First-principles data

compound	space group	case	theory	remark	E_surf [J m⁻²]
TlTaS3	Pnma	(010) surface, 3.5 Å film	PET-OMat-S (machine-learned potential)	-	0.14
LiInAsCl (11-20)	R3m	6.3 Å film	revPBE	-	0.37
FeCoSi4 (11-20)	R-3m	5.6 Å film	PBEsol	doubtful	1.86
TiWGe	P-62m	(10-10) surface, 12.1 Å film	PBE	doubtful: it includes the strain energy of another functional's geometry	2.08
hexagonal Gd2O3	P-3m1	(0001) surface, 17.3 Å film	PET-OMat-S (machine-learned potential)	-	0.70
MnP-type MoAs	Pnma	(001) surface, 12.8 Å film	PBE	doubtful: it includes the strain energy of another functional's geometry	1.79
ScNbCo2Sb2 (11-20)	R3m	6.3 Å film	LDA	-	2.08
W2Mo3 (100)	C2/m	19.2 Å film	PBEsol	-	3.42
GaAlAsSb	P3m1	(11-20) surface, 4.2 Å film	PBE	-	0.38
SnGeSiN4	P21/m	(010) surface, 7.8 Å film	r2SCAN+D3(BJ)	-	2.19
γ′-Ni3Ga (111)	-	4.1 Å film	PBEsol	-	1.96
hexagonal MoP (11-20)	-	9.6 Å film	PET-OMAD-S (machine-learned potential)	-	2.53